hybrid DFT (HSE06) predicts that the (10-1) surface of Sr6Se5S (space group C2/m) (ending in Sr6Se5S over Sr6Se5S, from the bulk band edges) has an EA of 1.96 eV.

CCSD(T) embedded in RPA+ predicts that the nitrogen–vacancy pair moving on the oxygen sublattice in hexagonal La<sub>2</sub>O<sub>3</sub> (1+ charge state) (remark: this method missed its lab check) has an energy barrier for diffusion within the (0 0 1) plane of 0.82 eV.